## La8PtAu2 (space group No. 12), (110) surface, d_slab = 5.0 Å
HSE06 results
E_vac − E_F: 2.6 eV

## CaNi4Sn2 (space group No. 140)
r²SCAN results
DOS within ~0.4 eV of E_F: 0.642 states/eV per atom

## Fe6PtPdNi2 (space group No. 99), (110) surface, d_slab = 5.6 Å
HSE06 results
computed bandgap: 0.0 eV

## Ti5N2 (space group No. 2)
LDA results
DOS within ~0.4 eV of E_F: 0.733 states/eV per atom

## MgPrGa (space group No. 189), (10-10) surface, d_slab = 6.4 Å
PBEsol results
specific surface energy: 1.2 J m⁻²

## Co3Si (space group No. 194), As replacing Co, 1 in every 18 substituted
PET-OMat-S (machine-learned potential) results
substitution energy: 0.6 eV

## CaCu2AlS4 (space group No. 121)
HSE06 results
DOS within ~0.4 eV of E_F: 0.289 states/eV per atom

## LuPtSn (space group No. 189), (10-10) surface, d_slab = 12.8 Å
vdW-DF2 results
computed bandgap: 0.0 eV

## Ta3NbV2C6 (space group P4mm), Ti substituting for V (site 1 of 2), 1 in 8
r2SCAN-L results
DOS within ~0.4 eV of E_F: 0.417 states/eV per atom

## Cs2SrMnBr6 (space group No. 164), neutral Sr self-interstitial, 30-atom supercell, referenced to the pure elements
r²SCAN results
formation energy E_f: 1.2 eV

## FeSn2 (iron distannide) (space group No. 69)
PBEsol results
DOS within ~0.4 eV of E_F: 0.531 states/eV per atom
maximum spin magnetic moment on a single atom: 1.668 μ_B
experiment: FeSn2 (C16 (CuAl2 type), I4/mcm): ordered moment 1.64 μB (for Fe, 5 K)

## Ti4Pt5Zn (space group No. 123)
PBEsol results
elastic modulus C33: 329.1 GPa
elastic modulus C44: 113.0 GPa
ν (Hill average): 0.312
longitudinal wave velocity of the polycrystalline aggregate: 4.934 km s⁻¹
v_t (polycrystal): 2.577 km s⁻¹
Debye temperature derived from elastic moduli: 349.9 K

## Y2ScIn3Se6 (space group No. 12), (010) surface, d_slab = 12.0 Å
LDA results
electron affinity χ: 3.4 eV

## CaAu2GaAl (space group P4/nmm)
PBEsol results
bulk modulus: 89 GPa

## NaGaSe2 (space group No. 122)
PBEsol results
ΔH_f: -0.8 eV/atom

## ScPt2Si (space group No. 63), (010) surface, d_slab = 14.6 Å
PBEsol results
DOS within ~0.2 eV of E_F: 0.283 states/eV per atom